DFT results

Compound & Space group & System & Functional & Remark & Result \\
\hline
Au1 Ru4 Sc5 & P4/mmm, No. 123 & - & PET-MAD-S 1.6 (machine-learned potential) & - & bulk modulus B_0 124 GPa \\
Hg1 Mg2 S3 & Fdd2, No. 43 & (010) surface, 18.2 Å film & HSE12 & doubtful: it includes the strain energy of another functional's geometry & surface energy per unit area 0.43 J m⁻² \\
Ag14 Ga1 Sn1 & Amm2, No. 38 & neutral Ag vacancy (V_Ag) (site 4 of 7), 32-atom cell & LDA & - & electronic density of states near the Fermi level (within about 0.4 eV) 0.294 states/eV per atom \\
Ge3 Si2 Sn1 & C2/m, No. 12 & (110) surface, 7.9 Å film, hydrogen-capped & r²SCAN & - & surface energy γ relative to the bulk crystal and gas-phase H₂ 0.237 J m⁻² \\
Mo1 S8 Ta2 Zr1 & Pmm2, No. 25 & neutral S vacancy (V_S) (next to 2 Mo and 1 Ta), 24-atom cell, from the pure elements & MACE-MPA-0 (machine-learned potential) & doubtful: it includes the strain energy of another functional's geometry & ΔE_f 2.50 eV \\
ordered Ba₀.₅Sr₀.₅MgBi₂ & I4mm, No. 107 & (100) surface, 4.6 Å film & SOGGA & - & VBM depth below vacuum 3.97 eV \\
Ba2 In4 Sn1 Zn3 & P4̄m2, No. 115 & neutral In vacancy (V_In) (site 1 of 3), 30-atom cell & HISS & - & electronic density of states near the Fermi level (within about 0.4 eV) 0.315 states/eV per atom \\
Ga1 Rh4 Sc3 & R3̄m, No. 166 & Cd substituting for Ga (Cd_Ga), 1 in 4 & MACE-MPA-0 (machine-learned potential) & - & substitution energy 1.14 eV \\